Calculated properties

C<sub>2</sub>H<sub>5</sub> on the (0001) surface of ruthenium precovered with 5.9 CH<sub>3</sub> species per nm² (1.02 nm² surface supercell) was studied in rev-vdW-DF2, where its Bader charge on the adsorbate (net) equals -0.26 e, its work function change upon adsorption, ΔΦ equals 0.21 eV and its harmonic ν<sub>max</sub> of the adsorbate equals 3004 cm^-1. Within rev-vdW-DF2, SiH3SiH2 adsorbed on Ir(111) precovered with 1.9 hfac per nm² (1.61 nm² cell, hfac: hexafluoroacetylacetonate) (remark: an adsorbed state may be short-lived; only a state on top of the layer, and a chemisorbed one may have been missed) is found to have a Bader charge on the adsorbate (net) of 0.26 e, a work function change upon adsorption, ΔΦ of -1.03 eV and a harmonic ν<sub>max</sub> of the adsorbate of 2214 cm^-1. Rh(CH<sub>2</sub>CHCH<sub>2</sub>)<sub>2</sub> adsorbed on the Rh(100) surface was studied in rev-vdW-DF2, where its Bader charge on the adsorbate (net) equals -0.26 e, its adsorbate-induced work function change, one adsorbate per 1.16 nm² equals -1.04 eV and its harmonic ν<sub>max</sub> of the adsorbate equals 3088 cm^-1. Within rev-vdW-DF2, atomic hydrogen on the Si-terminated (011) surface of IrSi (lattice axes b < a < c), precovered with 2.5 CH<sub>2</sub>CHCH<sub>2</sub> per nm² (1.57 nm² surface supercell) is found to have a Bader charge on the adsorbate (net) of -0.09 e, a work function change upon adsorption, ΔΦ of -0.03 eV and a harmonic ν<sub>max</sub> of the adsorbate of 2086 cm^-1. Within rev-vdW-DF2, H2 adsorbed on Mo(110) precovered with 3.6 PF3 per nm² (1.12 nm² cell) (remark: it may split as it lands) is found to have a Bader charge on the adsorbate (net) of -0.10 e, a work function change upon adsorption, ΔΦ of 0.12 eV and a harmonic ν<sub>max</sub> of the adsorbate of 2690 cm^-1.